3C-SiC in F-43m
functional: PBEsol
refractive index n from the PBEsol ion-clamped permittivity: 2.65
energy of the lowest phonon connecting the band edges: 44.3 meV
expt.: refractive index = 2.7104 (cubic, at 467 nm, 300 K, high purity, defect free)